| formula | space group | case | method | remark | highest zone-center phonon [cm⁻¹] |
|---|---|---|---|---|---|
| B2V | R-3m, no. 166 | uniaxial strain ε = +1.6% along [0001] | r²SCAN | without LO-TO splitting | 996 |